First-principles data

RPBE ΔSCF on r²SCAN+rVV10 geometries predicts that a surface Ti atom (bonded to 5 N, and to O of the adsorbate; 0.1 Å above the adsorbate-free surface's top heavy atom) beside reacted SOCl2 (split into OS (on Ti) and 2 × Cl (on Ti)) on TiN(100) (clean surface) (0.86 nm⁻² coverage) (remark: its lab check passed, but had no case like this; other products may be lower) has a ΔE_B(Ti 2p3/2) relative to the substrate line of 0.54 eV.
HSE06 on r²SCAN geometries gives an O atom (bonded to 1 In and 3 Zn; 3.22 Å from the defect) at interstitial H (charge -1; as H on metal; nearest metals Zn at 1.7 Å, Zn at 1.7 Å, Zn at 2.6 Å, Zn at 2.7 Å and Zn at 3.0 Å) in a-InGaZnO (In:Ga:Zn = 2:1:3) (remark: such values missed their lab check; a learned potential made the glass; usually not the lowest form at this charge; includes a lasting rearrangement of the glass) a ¹⁷O C_Q of -1.45 MHz.
r²SCAN+rVV10 predicts that the etch step PF3(g) → F (on 1 In) + PF2 (on 1 As) (PF3 breaking its P-F bond) on bare InAs(110) (1.57 nm² cell) (remark: the saddle may be that of another motion; charges from the smooth valence density) has a total Bader charge of the gas-derived atoms at the transition state of -0.63 e.
DFT (r2SCAN) gives ordered Mo-for-Cu substitution (1 per 16 Cu sites) in copper (space group Fm-3m) (Cu15Mo (charge state 0, space group Im-3m)) a lattice constant a_avg expressed for the parent unit cell of 3.610 Å.
PBEsol ΔSCF on r²SCAN+rVV10 geometries gives an N atom (in H3N2; bonded to H and N, and to 2 Ag of the surface) of the adsorbed product of the step N2H4 → NHNH2* + H* (N2H4 dissociates at a bond to H) on clean (111) surface of silver (0.87 nm⁻² coverage) (remark: the product may have lower forms) a binding energy of the N 1s photoemission line (zero at the Fermi level, calibrated using one measured line) of 398.10 eV.
HSE06 on r²SCAN geometries gives a Zn atom (bonded to 5 O; 3.43 Å from the defect) at an O vacancy (charge +2; the missing O was bonded to 3 In; nearest metals In at 1.9 Å, In at 2.2 Å, In at 2.5 Å, In at 3.0 Å and In at 3.2 Å) in amorphous In-Zn oxide (In:Zn = 2:1) (remark: such values missed their lab check; a learned potential made the glass) a nuclear quadrupole coupling constant C_Q of ⁶⁷Zn of 26.4 MHz.
harmonic transition-state theory on rev-vdW-DF2 gives dissociation of adsorbed AlClF2 into AlF2* and Cl* on Al-terminated ZrAl3(110) (D0₂₃ structure) (remark: this method missed its lab check on barriers) a log10 k_fwd (s⁻¹) at 200 °C of 9.9, a log10 k_fwd (s⁻¹) at 300 °C of 10.5, a log10 k_fwd (s⁻¹) at 400 °C of 10.8, a log10 k_b (s⁻¹ per site, unit coverages) at 300 °C of 11.3 and a base-10 logarithm of the reactive sticking coefficient at 300 °C of 0.0.
DFT (PBEsol) predicts that rutile TiO2 with 4 P for Ti and 1 Ti vacancy in 16 formula units (lowest arrangement found, stress-free, space group P1, the ideal rutile cell's axes a ≤ b, single domain at 0 K and fixed strain) (remark: the same calculation in r2SCAN+rVV10 missed its lab check; the rutile cell can't hold a distortion that may lower it; the cell is polar, so this may be a frozen ferroelectric's response; undoped rutile TiO2 comes out much too soft) has a min. principal dielectric constant (static) of 20.7, an intermediate principal component of the diagonalized static dielectric tensor of 32.9 and a maximum static dielectric eigenvalue ε_max of 49.3.